[optB88-vdW on rev-vdW-DF2 geometries] bare Cu(100), ordered monolayer of the phosphonic acid C11H25O3P (R-PO(OH)2 → RPO3H* + ½ H2, R = undecyl) (remark: not checked against measurements; a small difference, which magnifies errors): grafting energy per additional molecule between grafting densities of 3.94 and 4.51 nm⁻² (negative = favourable) = -4.1 eV
[r2SCAN+rVV10 on rev-vdW-DF2 geometries] bare monoclinic HfO2(-111), ordered monolayer of the sulfonic acid C12H26O3S (R-SO3H → RSO3* + H*, R = dodecyl, H* on a surface anion) (remark: not checked against measurements; a small difference, which magnifies errors): grafting energy per additional molecule between grafting densities of 2.29 and 4.58 nm⁻² (negative = favourable) = -2.6 eV
[r2SCAN+rVV10] bare (100) face of TiN, inhibitor layer of diethyl sulfide (bound by Et2S → C2H5S* + C2H5*), slab cell with a surface area of 1.78 nm² (remark: this method missed its lab check on layers' densities and losses; its electronic state is in doubt): differential adsorption reaction energy per molecule, 2.2 → 2.8 molecules/nm² (negative = exothermic) = -0.38 eV
[rev-vdW-DF2//r2SCAN+rVV10] OH-covered Cu₂O(100) (5.6 bridging OH per nm²), a model for native Cu oxide, inhibitor layer of trimethoxy(propyl)silane (bound by Si(nPr)(OMe)3 + H* → SiC5H13O2* + CH4O), slab cell with a surface area of 1.43 nm² (remark: r2SCAN+rVV10 missed its lab check on layers' densities and losses; this layer may not form): differential adsorption reaction energy per molecule, 0 → 0.7 molecules/nm² (negative = exothermic) = -0.72 eV, differential adsorption reaction energy per molecule, 0.7 → 1.4 molecules/nm² (negative = exothermic) = -0.86 eV, differential adsorption reaction energy per molecule, 1.4 → 2.1 molecules/nm² (negative = exothermic) = -0.40 eV, differential adsorption reaction energy per molecule, 2.1 → 2.8 molecules/nm² (negative = exothermic) = 0.13 eV
[optB88-vdW on rev-vdW-DF2 geometries] (110) face of bare molybdenum, ordered monolayer of the amine C18H39N (R-NH2 → RNH2*, R = octadecyl) (remark: not checked against measurements; a small difference, which magnifies errors): grafting energy per additional molecule between grafting densities of 3.58 and 4.09 nm⁻² (negative = favourable) = -2.4 eV, grafting energy per additional molecule between grafting densities of 4.09 and 4.77 nm⁻² (negative = favourable) = -2.9 eV
[rev-vdW-DF2//r2SCAN+rVV10] amorphous SiO2 with 4.1 OH per nm², inhibitor layer of benzotriazole (bound by benzotriazole + OH* → C6H4N3* + H2O), 1.45 nm² cell (remark: r2SCAN+rVV10 missed its lab check on layers' densities and losses; one patch of a glass that a learned potential made; the slab has a lower form): differential adsorption reaction energy per molecule, 0 → 0.7 molecules/nm² (negative = exothermic) = 0.11 eV, differential adsorption reaction energy per molecule, 0.7 → 1.4 molecules/nm² (negative = exothermic) = 0.17 eV
[rev-vdW-DF2] clean α-Al₂O₃(0001) surface, ordered monolayer of the sulfonic acid C12H26O3S (R-SO3H → RSO3* + H*, R = dodecyl, H* on a surface anion) (remark: not checked against measurements; a small difference, which magnifies errors): grafting energy per additional molecule between grafting densities of 2.56 and 3.41 nm⁻² (negative = favourable) = -4.1 eV, grafting energy per additional molecule between grafting densities of 3.41 and 5.11 nm⁻² (negative = favourable) = -2.2 eV
[BEEF-vdW on rev-vdW-DF2 geometries] bare Ru(0001), ordered monolayer of the carboxylic acid C12H24O2 (R-COOH → RCOO* + ½ H2, R = undecyl) (remark: not checked against measurements; a small difference, which magnifies errors): grafting energy per additional molecule between grafting densities of 3.97 and 4.54 nm⁻² (negative = favourable) = -1.8 eV, grafting energy per additional molecule between grafting densities of 4.54 and 5.29 nm⁻² (negative = favourable) = -2.1 eV
[rev-vdW-DF2//r2SCAN+rVV10] bare tungsten(110), inhibitor layer of diethyl sulfide (bound by Et2S → C2H5S* + C2H5*), slab cell with a surface area of 1.48 nm² (remark: r2SCAN+rVV10 missed its lab check on layers' densities and losses): differential adsorption reaction energy per molecule, 0 → 0.7 molecules/nm² (negative = exothermic) = -3.19 eV, differential adsorption reaction energy per molecule, 0.7 → 1.3 molecules/nm² (negative = exothermic) = -3.18 eV, differential adsorption reaction energy per molecule, 1.3 → 2 molecules/nm² (negative = exothermic) = -3.01 eV, differential adsorption reaction energy per molecule, 2 → 2.7 molecules/nm² (negative = exothermic) = -2.36 eV, differential adsorption reaction energy per molecule, 2.7 → 3.4 molecules/nm² (negative = exothermic) = -0.64 eV